When orthorhombic LaInO3 (Pnma) (+2.4% equibiaxial strain in (001), other strain components zero) is calculated with DFT (PBEsol), the calculated VBM–CBM gap is 2.56 eV.
When Co3Au3Sn2 (Pm) (ε_[010] = -2%, uniaxial) is calculated with DFT (PBEsol), the calculated VBM–CBM gap is 0.00 eV.